Computed values

CoSn2Zr6 (#189) was studied in r2SCAN, where its bulk modulus equals 115 GPa.

Within r2SCAN, Ga2Mn2Ni3Ru (#160) is found to have a bulk modulus of 175 GPa.

CeHg2F8 (I-42m) was studied in r2SCAN+rVV10, where its bulk modulus equals 92 GPa.

Within PBE, CHf2S MAX phase is found to have a bulk modulus of 175 GPa.